Simulation summary

* Zr2MnCoSe2 [R3m], -2% biaxial strain in the (0001) plane: DFT (PBE) (remark: doubtful) density of states within about 0.2 eV of the Fermi level 0.047 states/eV per atom
* L10 AgAu [No. 123], +2% uniaxial strain along [100], other dimensions held: DFT (r2SCAN) density of states within about 0.2 eV of the Fermi level 0.273 states/eV per atom, mean Fermi velocity 12.90 10⁵ m/s, energy relative to the unstrained cell 3.108 meV/atom, uniaxial stress, positive in tension 2.805 GPa
* WRuCo6 [P-6m2]: WC density of states within about 0.2 eV of the Fermi level 1.114 states/eV per atom, spin polarisation near the Fermi level 14.49 %, largest spin moment on one atom 0.683 μB
* B2 CoAl, at 3 GPa: DFT (r2SCAN) density of states within about 0.2 eV of the Fermi level 0.335 states/eV per atom, mean Fermi velocity 3.038 10⁵ m/s, melting point 2500 K [measured: CoAl (Pm-3m) at ambient pressure: melting point = 1628 °C, or 1901 K (congruent)]
* Pb₂NiN₂ [No. 139], at 4 GPa: rev-vdW-DF2 density of states within about 0.2 eV of the Fermi level 0.814 states/eV per atom
* Hf₄NbN₅ [No. 139], -1.2% biaxial strain in the (100) plane: DFT (PBE) (remark: doubtful) density of states within about 0.2 eV of the Fermi level 0.336 states/eV per atom
* CoNiSe₂ [No. 164], +1% biaxial strain in the (0001) plane: DFT (r2SCAN) density of states within about 0.2 eV of the Fermi level 0.787 states/eV per atom, mean Fermi velocity 3.411 10⁵ m/s
* Ta₂NbN₃ [No. 189], +4.5% shear strain between [1-100] and [11-20]: PW91 density of states within about 0.2 eV of the Fermi level 0.129 states/eV per atom
* L12 NiAu₃ [No. 221]: SCAN (remark: doubtful) density of states within about 0.2 eV of the Fermi level 0.658 states/eV per atom, mean Fermi velocity 4.962 10⁵ m/s
* BaZn2Sn2 [P4/nmm]: PBE+D3(BJ) (remark: doubtful) density of states within about 0.2 eV of the Fermi level 0.272 states/eV per atom
* In₃Te₂S [No. 139], at 3 GPa: r2SCAN+rVV10 density of states within about 0.2 eV of the Fermi level 0.385 states/eV per atom
* Li₂Zn [No. 139]: DFT (PBEsol) density of states within about 0.2 eV of the Fermi level 0.390 states/eV per atom, mean Fermi velocity 7.805 10⁵ m/s
* TiSi₂C₃ [No. 156]: DFT (LDA) density of states within about 0.2 eV of the Fermi level 0.344 states/eV per atom
* YSbTeSe [No. 160], on the lattice of YBiTeSe: DFT (PBEsol) density of states within about 0.2 eV of the Fermi level 0.506 states/eV per atom, mean Fermi velocity 4.034 10⁵ m/s
* ScTiN₂ [No. 59], +2% uniaxial strain along [010]: DFT (PBE) density of states within about 0.2 eV of the Fermi level 0.317 states/eV per atom, energy relative to the unstrained cell 5.197 meV/atom, uniaxial stress, positive in tension 7.825 GPa
* Hf₂TiN₃ [No. 164], +4.5% biaxial strain in the (0001) plane: revTPSS density of states within about 0.2 eV of the Fermi level 0.367 states/eV per atom
* Ti₅RuAlC₃ [No. 160], +1% uniaxial strain along [0001]: DFT (LDA) density of states within about 0.2 eV of the Fermi level 0.441 states/eV per atom, energy relative to the unstrained cell 1.238 meV/atom, uniaxial stress, positive in tension 3.094 GPa
* TiPdSi₄ [No. 166]: DFT (LDA) density of states within about 0.2 eV of the Fermi level 0.308 states/eV per atom
* TiMnSi2 [Pmn21]: DFT (PBEsol) density of states within about 0.2 eV of the Fermi level 0.550 states/eV per atom, spin polarisation near the Fermi level 45.94 %, largest spin moment on one atom 0.956 μB
* ZrTiGeSi3 [C2], -2% biaxial strain in the (001) plane: DFT (PBE) density of states within about 0.2 eV of the Fermi level 0.359 states/eV per atom, energy relative to the unstrained cell 12.02 meV/atom, mean in-plane stress, positive in tension -6.314 GPa
* Ga-I, -3.6% biaxial strain in the (001) plane: RPBE density of states within about 0.2 eV of the Fermi level 0.248 states/eV per atom, energy relative to the unstrained cell 15.10 meV/atom, mean in-plane stress, positive in tension -3.339 GPa
* Be₄CuAl [No. 216], -4.5% biaxial strain in the (110) plane, other dimensions held: DFT (PBE) density of states within about 0.2 eV of the Fermi level 0.137 states/eV per atom, mean in-plane stress, positive in tension -18.29 GPa
* TaW₃N₄ [No. 164]: WC density of states within about 0.2 eV of the Fermi level 0.299 states/eV per atom
* PdNi₃Ge₄ [No. 6]: WC density of states within about 0.2 eV of the Fermi level 0.297 states/eV per atom